r2SCAN+rVV10 predicts that Zr₆O₆N₂Se₂S (space group P3̄m1) has a ΔHf of -2.83 eV atom⁻¹.
r2SCAN+rVV10 predicts that ZnBe₂S₃ (space group P4₂/mnm) has a density of 3.00 g/cm^3, a formation energy ΔEcp relative to the most competing phases of 70 meV/atom and a cohesion energy of 4.19 eV atom⁻¹.